DFT results

zinc blende AlP by PBE0@PBE → calculated smallest direct gap 4.827 eV; vs experimental value: smallest direct gap = 3.63 eV (zincblende, at zone centre, extrapolated to 0 K)
BaSrZr2O6 (space group Fm-3m), +1.6% biaxial strain parallel to (111) by HSE06@PBE → calculated smallest direct gap 4.920 eV
CdMg4S3Se2 (space group R3m) by DFT-r2SCAN → calculated smallest direct gap 2.704 eV
Pb2HfTiS6 (space group Amm2) by DFT-HSE06 → calculated smallest direct gap 1.795 eV